We ran HSE06 on Cr on Ge's site in zinc-blende GeSi (space group F-43m) (with the pure elements as reservoirs) (remark: a hybrid suits this metal reservoir poorly; not checked against measurements) and found that its midgap formation energy is 2.44 eV, its q minimizing the formation energy E_f(q) at E_F = E_g/2 above the VBM is 0.00 e, its defect formation energy ΔH_D,q (q = 0, E_F = E_V) is 2.44 eV and its defect formation energy ΔH_D,q (q = -1, E_F = E_V) is 3.09 eV. We ran HSE06 on the point defect Mo_i in orthorhombic Ta3N5 (chemical potentials referenced to the elemental phases) (remark: a lower state may be missing; a hybrid suits this metal reservoir poorly; not checked against measurements) and found that its midgap formation energy is -0.59 eV, its q minimizing the formation energy E_f(q) at E_F = E_g/2 above the VBM is 4 e, its defect formation energy ΔH_D,q (q = +5, E_F = E_V) is -5.87 eV, its defect formation energy ΔH_D,q (q = +4, E_F = E_V) is -5.13 eV, its defect formation energy ΔH_D,q (q = +2, E_F = E_V) is -2.23 eV and its defect formation energy ΔH_D,q (q = +1, E_F = E_V) is -0.39 eV. When the point defect Pb_Zn in O1 Zn1 (chemical potentials referenced to the elemental phases) is calculated with HSE06 (remark: not checked against measurements), the midgap formation energy is 2.25 eV, the q minimizing the formation energy E_f(q) at E_F = E_g/2 above the VBM is 1 e, the defect formation energy ΔH_D,q (q = +2, E_F = E_V) is -0.10 eV, the defect formation energy ΔH_D,q (q = +1, E_F = E_V) is 0.98 eV and the defect formation energy ΔH_D,q (q = 0, E_F = E_V) is 2.49 eV. We ran r2SCAN with HSE06 band edges on the point defect Gd_Ti in anatase TiO2 (space group No. 141) (chemical potentials referenced to the elemental phases) (remark: the guest's 4f shell is frozen; not checked against measurements) and found that its midgap formation energy is 2.11 eV and its q minimizing the formation energy E_f(q) at E_F = E_g/2 above the VBM is -1 e.